{"formula": "LaGa3Te6", "sg": "I4/mcm", "xc": "r²SCAN+rVV10", "bulk modulus [GPa]": 31}
{"formula": "CsLaThGeS2", "sg": "P3m1", "xc": "r²SCAN+rVV10", "bulk modulus [GPa]": 52}